Simulation summary

Within LDA, ScRuRhGa (space group F-43m) is found to have a B_0 of 201 GPa. Pt3STeSe4 (space group P1) was studied in rVV10, where its B_0 equals 54 GPa. Pb3SiGe4 (space group Amm2) was studied in GGA-PBEsol, where its B_0 equals 47 GPa. Within HSE, Ra2ZnTeO6 (space group Fm-3m) is found to have a B_0 of 122 GPa.